the reaction Ni(tmeda)Cl2* → Ni(CH3N(CH2)CH2CH2N(CH3)CH3)Cl2* + H* on Ni/Si-terminated NiSi(111) precovered with 2.6 H per nm² (1.54 nm² cell, tmeda: tetramethylethylenediamine) was studied in harmonic transition-state theory on RPBE//rev-vdW-DF2 (remark: an adsorbed state may be short-lived; only an estimate, as no saddle converged; may be too fast, as any rise to the separated fragments isn't counted; may be bound too weakly, as this method favours another spin), where its log10 of the forward rate constant in s⁻¹ (200 °C) equals -11.1, its log10 of the forward rate constant in s⁻¹ (300 °C) equals -6.8 and its log10 of the forward rate constant in s⁻¹ (400 °C) equals -3.8. Within harmonic transition-state theory on optB88-vdW//rev-vdW-DF2, the reaction Al(CH3CH(CH2)CH3)3Cl* + NiCl* → Al(CH3CH(CH2)CH3)2Cl* + Ni(CH3CH(CH2)CH3)Cl* on Al-terminated NiAl(100) (remark: the same calculation in rev-vdW-DF2 missed its lab check on barriers) is found to have a log10 of the forward rate constant in s⁻¹ (200 °C, per site at unit coverages) of 4.2, a log10 of the forward rate constant in s⁻¹ (300 °C, per site at unit coverages) of 5.8, a log10 of the forward rate constant in s⁻¹ (400 °C, per site at unit coverages) of 6.8 and a log10 of the backward rate constant in s⁻¹ (300 °C, per site at unit coverages) of -1.9.